Computed values

Ti3Cr3Si2 (space group R32) by PBEsol => cell volume per atom 12.9 Å^3/atom
Zr4WGe3 (space group I4/mcm) by PET-OMat-S (machine-learned potential) => cell volume per atom 18.6 Å^3/atom